Simulation summary

| crystal | symmetry | theory | volume [Å³/atom] |
|---|---|---|---|
| hexagonal Ca₃SbBO₃ | P6₃/mmc, #194 | r2SCAN+rVV10 | 18.0 |